{"formula": "barium indium niobate (Ba2InNbO6)", "sg": "P4/mmm", "xc": "r2SCAN", "bulk modulus [GPa]": 149}